Calculations on the (101̄0) surface plane of SrPbHg₆Ti₈O₂₄ (space group R3̄) with r²SCAN yield a surface energy σ of 0.99 J/m2. Calculations on the (100) surface of KCdGaAs2 (space group Pnma) with r2SCAN+rVV10 yield a surface energy σ of 0.55 J/m2. Calculations on the (111̄) surface plane of HfSnO₄ (space group P2₁/c) with r²SCAN yield a surface energy σ of 1.54 J/m2. Calculations on the (021) surface plane of TiSnF₆ (space group C2) with GGA-PBEsol yield a surface energy σ of 0.18 J/m2. Calculations on the (101) surface of CaLaAgSeS2 (space group Pnma) with r²SCAN yield a surface energy σ of 0.56 J/m2. With r2SCAN+rVV10, we obtain for the (130) surface plane of Cs₂PtTe₂ (space group Immm) a surface energy σ of 0.40 J/m2. With r2SCAN+rVV10, we obtain for the (001) surface plane of Li₃CoTa₂O₈ (space group C2/m) (spin-unpolarized) a surface energy σ of 0.60 J/m2. With LDA, we obtain for the (331) surface plane of ErMgHg₂ (space group Fm3̄m) a surface energy σ of 1.21 J/m2.